## GeSi7 [P-4m2], -3% biaxial strain in the (001) plane
DFT (PBE) results
out-of-plane strain ε_⊥ for the (001) orientation: 2.213 %

## Ba2InNbO6 [P4/mmm], at 3 GPa
DFT (PBE) results
average volume per atom: 14.5 Å³ per atom

## SrPbTi2O6 [P4mm]
HSE03 results
computed VBM–CBM gap: 2.48 eV
experimental value: Pb0.5Sr0.5TiO3 (alloy): optical gap 3.55 eV (film)

## ScH2F [P4/mmm]
DFT (PBE) results
average volume per atom: 15.4 Å³ per atom

## Al4HfZrC5 [R3m], +2.4% biaxial strain in (0001), no Poisson relaxation
DFT (PBEsol) results
avg. NN distance r_NN: 2.110 Å
smallest first-neighbour distance of zirconium: 2.383 Å
longest Zr–neighbour distance in the first coordination sphere: 2.397 Å

## KLiTaNbO6 [R3]
DFT (PBE) results
average volume per atom: 12.8 Å³ per atom

## TiTaMo6 [P4/mmm], under 3 GPa pressure
revPBE results
density of states N(E) averaged over approximately E_F ± 0.2 eV: 0.575 states/eV per atom

## Sn2CSi5 [Cmm2]
DFT (PBE) results
average volume per atom: 20.8 Å³ per atom

## ScInO3 [R32], uniaxial strain ε = -0.8% along [11-20]
DFT (PBEsol) results
computed VBM–CBM gap: 2.85 eV

## ordered Sn0.5Ge0.5 [Pm], +2.25% shear deformation between [010] and [001]
GFN1-xTB (tight binding) results
total energy per atom referenced to zero strain: 1.021 meV/atom
shear component of the stress tensor: 0.492 GPa

## YGaAl2N4 [Pm]
DFT (PBEsol) results
electron effective mass m*: 0.26 m0

## TiNbCN [P4/mmm]
DFT (PBEsol) results
softest optical mode frequency at q = 0 (negative if unstable): 235.4 cm⁻¹

## YScTa2O8 [C2], +4.5% shear deformation between [100] and [010]
DFT (PBE) results
remark: doubtful
electron effective mass m*: 1.51 m0

## Mg2ZrTiS6 [R3], uniaxial strain ε = -1% along [11-20]
PET-OMAD-S (machine-learned potential) results
remark: without LO-TO splitting
highest optical phonon frequency at Γ: 353 cm⁻¹

## quartz (silicon dioxide) [P3_121], ε_biax = +3% in the (11-20) plane
BKS (force field) results
total energy per atom referenced to zero strain: 7.646 meV/atom
avg. in-plane stress (+ = tension): 3.056 GPa

## Na4AsBr [I4/mmm], ε_biax = -1% in the (001) plane
vdW-DF-C09 results
average volume per atom: 27.6 Å³ per atom

## silicon(IV) selenide [Pa-3]
DFT (PBEsol) results
mass per unit volume: 5.381 g/cc
avg. NN distance r_NN: 2.507 Å
unit-cell edge length a: 6.123 Å
avg. NN distance at the Se site (3 neighbors): 2.507 Å
experimental value: SiSe2 (Ibam): density 3.65 g/cm³

## Ru9Rh [P-6m2], -2.4% biaxial strain in the (0001) plane
DFT (PBEsol) results
density of states N(E) averaged over approximately E_F ± 0.2 eV: 0.784 states/eV per atom
total energy per atom referenced to zero strain: 37.81 meV/atom
avg. in-plane stress (+ = tension): -20.07 GPa

## ordered Hf0.6Ti0.4N [R-3m], uniaxial strain ε = +1% along [0001]
DFT (PBE) results
average Poisson strain: -0.283 %

## WMo [Cmmm], -2% biaxial strain in the (001) plane
DFT (LDA) results
remark: doubtful: the k-mesh, or the interpolation on it, may be too coarse
density of states N(E) averaged over approximately E_F ± 0.2 eV: 0.565 states/eV per atom

## CoPtGeSi [Pmn2_1]
SevenNet-0 (machine-learned potential) results
G_H: 33.05 GPa
isotropic Young's modulus in the Voigt–Reuss–Hill (VRH) scheme: 92.25 GPa
Poisson's ratio (Voigt–Reuss–Hill average): 0.396
longitudinal sound velocity v_l (polycrystalline): 4.302 km s⁻¹
polycrystalline shear wave velocity: 1.787 km s⁻¹
elastic-constant Debye temperature T_D: 248.4 K

## ordered Ge0.2Si0.8C [P3m1]
GFN1-xTB (tight binding) results
remark: without LO-TO splitting
highest optical phonon frequency at Γ: 767 cm⁻¹

## Pb2TiHfO6 [I4mm]
PW91 results
computed VBM–CBM gap: 2.26 eV

## Sn3Se2Te [P-3m1], ε_biax = +0.75% in the (0001) plane
DFT (PBEsol) results
remark: without LO-TO splitting
highest optical phonon frequency at Γ: 150 cm⁻¹